compound  case  method  Bader effective charge of Sc, positive for electron loss [e]  closest Sc–Se distance [Å]  closest Sc–Hf distance [Å]
one Sc atom on free-standing pristine monolayer 1T-HfSe2  where it lands  r²SCAN+rVV10  1.57  2.48  3.48